DFT results

L10 MnPt was studied in DFT (r2SCAN), where its mean imaginary dielectric constant ε₂ due to interband transitions at wavelengths of 800 to 2500 nm equals 16.
LaCuSn in P6<sub>3</sub>/mmc, #194 was studied in DFT (r2SCAN), where its mean imaginary dielectric constant ε₂ due to interband transitions at wavelengths of 800 to 2500 nm equals 26.
TiTa<sub>3</sub>N<sub>4</sub> in Pm-3m, #221 was studied in DFT (r2SCAN), where its mean imaginary dielectric constant ε₂ due to interband transitions at wavelengths of 800 to 2500 nm equals 9.7.
Within DFT (r2SCAN), ScPd<sub>6</sub>Sn<sub>2</sub> in C2/m, #12 is found to have a mean imaginary dielectric constant ε₂ due to interband transitions at wavelengths of 800 to 2500 nm of 42.
Within r²SCAN+rVV10, Y<sub>2</sub>SnSb in Cmcm, #63 is found to have a mean imaginary dielectric constant ε₂ due to interband transitions at wavelengths of 800 to 2500 nm of 15.
Within DFT (r2SCAN), Ta6Ru5Pd in Immm is found to have a mean imaginary dielectric constant ε₂ due to interband transitions at wavelengths of 800 to 2500 nm of 41.
LaMgRh2 in P4/mmm was studied in DFT (r2SCAN), where its mean imaginary dielectric constant ε₂ due to interband transitions at wavelengths of 800 to 2500 nm equals 16.
Within DFT (r2SCAN), MgZrAl in P-62m, #189 is found to have a mean imaginary dielectric constant ε₂ due to interband transitions at wavelengths of 800 to 2500 nm of 36.
Sr3Ir2C in C2/c was studied in DFT (r2SCAN), where its mean imaginary dielectric constant ε₂ due to interband transitions at wavelengths of 800 to 2500 nm equals 17.
LaRuAl<sub>5</sub> in P4/mmm, #123 was studied in DFT (r2SCAN), where its mean imaginary dielectric constant ε₂ due to interband transitions at wavelengths of 800 to 2500 nm equals 27.
MgPd<sub>6</sub>As<sub>2</sub> in C2/m, #12 was studied in DFT (r2SCAN), where its mean imaginary dielectric constant ε₂ due to interband transitions at wavelengths of 800 to 2500 nm equals 42.
Ti4WGa3 in I4/mmm was studied in DFT (r2SCAN), where its mean imaginary dielectric constant ε₂ due to interband transitions at wavelengths of 800 to 2500 nm equals 28.